Formula; Symmetry; Case; Functional; Remark; Volume [Å³/atom]
Co3Pd8; C2/m; -; SevenNet-l3i5 (machine-learned potential); -; 14.3
trigonal Sn₂PtS₆; P3̄m1; -; HSE06+D3(BJ); -; 20.2
tetragonal Cr₄Fe₂PtNi₃; P4mm; -; r²SCAN; doubtful: it relaxed to a cell whose proportions differ from the given one's by over 8%; 12.2
Pd9AgBi2; P4/mmm; at 6 GPa; PET-MAD-S 1.6 (machine-learned potential); -; 16.0
Ag4Au5Zn; P2/m; -; PET-OMat-S (machine-learned potential); -; 17.5
Rb2GeBr2I2; I4/mmm; +1% biaxial strain in the (001) plane; GGA-PBEsol; -; 38.7
orthorhombic Pd₂Pt₂Cu; Cmcm; -; r²SCAN; -; 14.4
Li2HgSiS2Se2; C2; -; GGA-PBEsol; -; 22.2